Simulation summary

Pd-Ag-Hg compound Pd₆Ag₇Hg (C2, #5)
functional: WC
remark: doubtful: it includes the strain energy of another functional's geometry
enthalpy of mixing ΔH_mix from the Immm end members Pd₃Ag₄ and Pd₃Hg₄: -16.00 meV per atom